As measured, Ga2Te3 (sphalerite type, F-43m) has a band gap of 1.1 eV.
Task: estimate the DFT-r2SCAN result for digallium tritelluride (Ga2Te3) [P21/c, no. 14].
Answer: calculated band-gap energy 1.1 eV

Task: estimate the DFT-HSE06 result for Ag2Cu(SO4)F2 [Cm, no. 8].
Answer: calculated band-gap energy 3.5 eV

Task: estimate the DFT-HSE06 result for ordered Hg0.2Zn0.8Se [P21, no. 4].
Answer: calculated band-gap energy 1.9 eV

Task: estimate the r2SCAN+rVV10 result for PtSi2As4 [P1, no. 1] (no spin).
Answer: calculated band-gap energy 1.2 eV

In experiments on As2Te3 (C2/m), the band gap is 1.0 eV (298 K).
Task: estimate the rev-vdW-DF2 result for α-arsenic tritelluride.
Answer: calculated band-gap energy 0.3 eV

Task: estimate the r2SCAN+rVV10 result for SnMo2O7 [Cmmm].
Answer: calculated band-gap energy 0.0 eV

Task: estimate the r2SCAN+rVV10 result for CoRhZrTe6 [C2/m, no. 12].
Answer: calculated band-gap energy 0.0 eV

Task: estimate the optB86b-vdW result for SnNbSe4 [P2/m, no. 10].
Answer: calculated band-gap energy 0.0 eV

Q: What does r2SCAN+U give for Mn3MoO6 [R-3, no. 148]?
A: The calculated band-gap energy is 0.8 eV.

In the lab, VO2 (monoclinic M) shows a band gap of 0.7 eV (approximate, insulating low-temperature phase).
Q: What does DFT-HSE06 give for VO2 [Pca21]?
A: The calculated band-gap energy is 2.2 eV.

Task: estimate the DFT-r2SCAN result for YPdSbO5 [Pbam] (no spin).
Answer: calculated band-gap energy 1.2 eV

Task: estimate the r2SCAN+U result for AgFeF5 [C2/c].
Answer: calculated band-gap energy 1.2 eV

Task: estimate the HSE06 with spin-orbit coupling result for Mg6Bi3As [Ia-3, no. 206].
Answer: calculated band-gap energy 0.5 eV

Task: estimate the DFT-r2SCAN result for Sr8Ni4O15 [Pmmm, no. 47].
Answer: calculated band-gap energy 0.0 eV

Task: estimate the DFT-HSE06 result for RbSrI3 [Cmcm, no. 63].
Answer: calculated band-gap energy 4.8 eV

Q: What does DFT-HSE06 give for dibromine trioxide (Br2O3) [P-1, no. 2]?
A: The calculated band-gap energy is 2.3 eV.